DFT results

MoPt3 [I4/mmm, tetragonal], (100) facet, 5.8 Å film; mBEEF; work function 5.34 eV
PdAuSn6Sb2, film, in (100) orientation,, about 12 Å thick (on the ordered crystal's own axes); BEEF-vdW; work function 4.30 eV
NbNiSi2 [P4/nmm, tetragonal], (100) facet, 3.5 Å film; hybrid DFT (HSE06) (remark: doubtful); work function 4.67 eV
Ti6CoSe2 [P-62m, hexagonal], (10-10) facet, 5.9 Å film; hybrid DFT (HSE06); work function 3.80 eV
ZrNbSe4, zirconium-site bismuth (Bi_Zr) in a sheet, 1 in 6; hybrid DFT (HSE06); work function 5.25 eV
Fe2Pt [I41/amd], (001) surface, 11.3 Å film; EV93; work function 4.19 eV
RuCu5 [C2/m, monoclinic], (100) facet, 15.4 Å film; r²SCAN+SOC; work function 4.74 eV
TiNbMoAl [P4mm, tetragonal], (110) facet, 6.9 Å film; hybrid DFT (HSE06); work function 4.63 eV
Cu2SnP2 [P-3m1, trigonal], (10-11) facet, 11.8 Å film; DFT (PBEsol); work function 4.53 eV
TaAgS2 [P63/mmc, hexagonal], (10-10) facet, 14.2 Å film; hybrid DFT (HSE06); work function 4.50 eV
Sc2Hf3N4 [P-3m1, trigonal], (10-11) facet, 10.8 Å film; DFT (r2SCAN); work function 3.40 eV
Mg2LaPd2 [I4/mmm, tetragonal], (100) facet, 8.2 Å film; r²SCAN+SOC; work function 3.52 eV
Cr4Ga [I4/m, tetragonal], (101) facet, 7.9 Å film; DFT (r2SCAN); work function 3.72 eV
Sc3Hf2NbN6 [C2/m, monoclinic], (010) facet, 14.1 Å film; DFT-LDA; work function 2.57 eV
MgYAl [P63/mmc, hexagonal], (10-10) facet, 13.1 Å film; SOGGA; work function 3.52 eV
TaWMo2 [Imm2, orthorhombic], (010) facet, 9.0 Å film; HISS; work function 4.72 eV